Simulation summary

When Re on Mo's site beside O on S's site in free-standing monolayer 2H-MoS2 is calculated with hybrid DFT (HSE06) (remark: such sites, shapes and spins missed their lab check), the nearest-neighbor O–Re distance in charge state -1 is 2.03 angstrom and the Bader charge on O (q = -1) is -1.07 e.